First-principles data

When Mg$_{2}$RbKAs$_{2}$ [No. 99] is calculated with PET-OMAD-S (machine-learned potential), the elastic constant C$_{44}$ is 12.57 GPa, the ν$_{H}$ is 0.227, the v$_{L}$ (polycrystal) is 3.842 km s⁻¹, the polycrystalline shear wave velocity is 2.284 km s⁻¹ and the Debye temperature from elastic constants is 250.0 K.

When PtRh$_{2}$Ru$_{3}$ [No. 156] is calculated with SevenNet-l3i5 (machine-learned potential), the elastic constant C$_{44}$ is 66.50 GPa, the ν$_{H}$ is 0.371, the v$_{L}$ (polycrystal) is 5.308 km s⁻¹, the polycrystalline shear wave velocity is 2.404 km s⁻¹ and the Debye temperature from elastic constants is 331.9 K.

When AlBiSb$_{2}$S$_{6}$ [No. 160] is calculated with SevenNet-l3i5+D3(BJ) (machine-learned potential), the elastic constant C$_{44}$ is 20.25 GPa and the ν$_{H}$ is 0.398.

We ran MACE-MPA-0 (machine-learned potential) on MgSc2Zr [P4/mmm] and found that its elastic constant C$_{44}$ is 53.50 GPa, its ν$_{H}$ is 0.244, its v$_{L}$ (polycrystal) is 5.055 km s⁻¹, its polycrystalline shear wave velocity is 2.942 km s⁻¹ and its Debye temperature from elastic constants is 339.9 K.